Compound & Space group & Functional & Remark & Electron effective mass [m₀] \\
\hline
BaSbAuTe3 & P21/m & r2SCAN & - & 0.24 \\
CdMgZnSSe₂ & Cc & TASK & - & 0.23 \\
ScVO₄ (scandium vanadate) & C2/m & WC & doubtful & 1.58 \\
AcLaTl2Se2S2 & P2/m & r2SCAN & doubtful & 0.99 \\
Ba₃Sr₃O₂Se₄ & C2 & r2SCAN & - & 0.60 \\
SrMgPCl & P3m1 & PBEsol & - & 0.56 \\
Ba₄PTe₂I & I4/mmm & TPSS & - & 0.36 \\
Ga₃Al₃Te₂SeS₃ & P31m & LDA & - & 0.46 \\
Li₂ZnSnS₃Se & P1 & r2SCAN+SOC & - & 0.37 \\
CaSnTe₂ & P4/mmm & PBEsol & doubtful: the gap is so narrow that the bands may be inverted & 0.08 \\
Au2CaGeSe2Te2 & C2 & rev-vdW-DF2 & doubtful: it relaxed to a cell whose proportions differ from the given one's by over 8% & 0.28 \\
CuCNSe & P6₃mc & PBEsol & - & 0.47 \\
LiLa₂CuO₂Se₂ & P-4m2 & HSE06 & - & 0.47 \\
Ba₂Ag₅SbSe₅S & Cm & PBEsol & - & 0.51 \\
Mg₃HfTi₂Ir₃Ga₃ & Imm2 & PBEsol & doubtful & 1.06 \\
Hf3TiRh4Sb4 & P-43m & r2SCAN & - & 0.67 \\
BeO2 & Pa-3 & HLE16 & - & 2.32 \\
Ba2In2O5 & I-42m & HLE16 & - & 0.42 \\
GaBP₂ & Cm & LDA & - & 0.40 \\
KGaPH & P3m1 & HSE06 & - & 0.17 \\
BaCdH₂O₂At₂ & Cm & PBEsol & - & 0.28 \\
HfSnS₄ & I-4 & mBEEF & - & 0.64 \\
Cd₄S₂SeTe & I-4 & PBEsol & - & 0.07 \\
Pb₄Br₄I₃Cl & Cm & r2SCAN+rVV10 & - & 0.44 \\
CsSnGaCl₆ & P312 & r2SCAN & - & 1.45 \\
ordered CaBr₀.₅Cl₃.₅ & P1 & r2SCAN & doubtful & 1.28 \\
BaSn₂I₆ & R-3m & optB88-vdW & - & 0.39 \\
BaHN & I4mm & PBEsol+D3(BJ) & doubtful & 0.31 \\
Zn2GeSiAs4 & I-4 & optB88-vdW & doubtful: the gap is so narrow that the bands may be inverted & 0.02 \\
In₆P₅As & Pmm2 & LAK & - & 0.10 \\
Sc3InGaN5 & Imm2 & r2SCAN & doubtful & 0.84 \\
Na2CdGeS4 & I-4 & LDA & - & 0.28 \\